## Cs4TlNbBr12 [R-3m]
SevenNet-l3i5 (machine-learned potential) results
volume: 41.2 Å³/atom

## CW$_3$ [Pnma], -0.8% biaxial strain in the (010) plane
MACE-MPA-0 (machine-learned potential) results
energy relative to the unstrained cell: 2.204 meV/atom
mean in-plane stress, positive in tension: -3.252 GPa

## Cl$_6$GeK$_2$Sn [P4/mmm]
PET-MAD-S 1.6 (machine-learned potential) results
remark: without LO-TO splitting
top optical phonon: 245 cm-1

## InGaS2, sheet, -0.5% uniaxial strain along a shortest lattice vector
PBE results
lattice constant a: 3.731 Å
lattice constant b: 6.543 Å
mean distance to the nearest neighbour: 2.394 Å
height between the outermost atoms: 4.990 Å
longest distance from Ga to its first shell of neighbours: 2.657 Å
transverse strain in the plane: 0.119 %

## In2GaAlSb4 [P-4m2]
r2SCAN results
hole mass (harmonic mean over directions): 0.074 m_e

## CRh$_3$Sc [Pm$\bar{3}$m]
PBEsol results
density: 9.166 g/cm³
mean distance to the nearest neighbour: 2.191 Å
lattice constant a: 4.046 Å
mean distance from the Sc site to its 12 nearest neighbours: 2.861 Å
measured: a = 4.017 Å (filled Cu3Au type, slightly carbon-deficient ScRh3C1-x, in equilibrium with Rh and C)

## β-tridymite SiO2 [P63/mmc], -2% biaxial strain in the (11-20) plane
PBE results
lattice constant a: 5.254 Å
lattice constant c: 8.487 Å
density: 1.929 g/cm³
mean distance to the nearest neighbour: 1.612 Å
shortest distance from Si to its first shell of neighbours: 1.607 Å
longest distance from Si to its first shell of neighbours: 1.619 Å
measured: unstrained SiO2 (high tridymite, P63/mmc): a = 5.03, c = 8.22 Å (high-temperature form); unstrained SiO2 (β-tridymite, P63/mmc): density = 2.22 g/cm³

## tetragonal BaTiO3 [P4mm], +1.6% uniaxial strain along [001], other dimensions held
GW (G0W0@PBE) results
computed band gap: 3.35 eV
measured: unstrained BaTiO3 (tetragonal, P4mm): band gap = 3.2 eV (approximate)

## Cl$_3$P$_3$Sr$_2$Zr$_2$ [Amm2]
TPSS results
remark: doubtful
density of states within about 0.2 eV of the Fermi level: 0.098 states/eV per atom

## K2InCoF6 [Fm-3m]
PET-OMat-S (machine-learned potential) results
longitudinal speed of sound in a polycrystal: 4.808 km/s
transverse speed of sound in a polycrystal: 2.442 km/s
elastic Debye temperature: 321.4 K

## GaO$_4$Ta [Cmc2$_1$], -1% biaxial strain in the (010) plane
PBE results
remark: doubtful
hole mass (harmonic mean over directions): 1.415 m_e

## GeSi6C6Sn [R3m], +2% uniaxial strain along [11-20]
MACE-MPA-0 (machine-learned potential) results
energy relative to the unstrained cell: 3.421 meV/atom
uniaxial stress, positive in tension: 4.343 GPa